Within GGA-PBEsol, CsCl-type FeSi is found to have a formation energy of -0.64 eV per atom. In the lab, FeSi (cubic, P213) shows a formation enthalpy of -80.4 kJ/mol, or -0.417 eV/atom. ReWMoO9 [P2/m] was studied in RPBE (remark: doubtful: it includes the strain energy of another functional's geometry), where its formation energy equals -1.71 eV per atom. YLuO3 [#156] was studied in GGA-PBE, where its formation energy equals -3.58 eV per atom. Within LDA, ScKH2F2 [#160] (remark: doubtful: it includes the strain energy of another functional's geometry) is found to have a formation energy of -2.08 eV per atom. Cs4Sb3Br3 [#8] was studied in GGA-PBEsol, where its formation energy equals -1.00 eV per atom. MnFe2Pd3Ni6 [#25] was studied in MACE-MPA-0 (machine-learned potential), where its formation energy equals -0.09 eV per atom. SiGe5Sb8 [Pm] was studied in LDA, where its formation energy equals 0.34 eV per atom. Within MACE-MPA-0 (machine-learned potential), PdCo3 [Pm-3m] is found to have a formation energy of 0.07 eV per atom. Zr3Ti3In2C2 [#47] was studied in GGA-PBE, where its formation energy equals -0.57 eV per atom. Hg2PbSe2Te [#71] was studied in GGA-PBEsol, where its formation energy equals -0.19 eV per atom. Within MACE-MPA-0 (machine-learned potential), CoNiSnS4 [#8] is found to have a formation energy of -0.33 eV per atom. HfSiO4 [#109] was studied in GGA-PBE (remark: doubtful: it includes the strain energy of another functional's geometry), where its formation energy equals -2.91 eV per atom. Experimentally, HfSiO4 (hafnon (zircon structure), I41/amd) has a formation enthalpy of -2050.6 kJ/mol (298 K, drop solution calorimetry). Al6Se7 [#11] was studied in GGA-PBE, where its formation energy equals -0.63 eV per atom. TaNb2P3 [#71] was studied in r²SCAN, where its formation energy equals -0.65 eV per atom. Within rSCAN, h-MgO [P63/mmc] is found to have a formation energy of -3.00 eV per atom. In the lab, MgO (Fm-3m) shows a formation enthalpy of -603 kJ/mol (from combustion enthalpy of the element). Within GGA-PBEsol, Cd4HgSe5 [#156] (ordered P3m1 structure with 10% unlike-atom pairs) is found to have a formation energy of -0.48 eV per atom.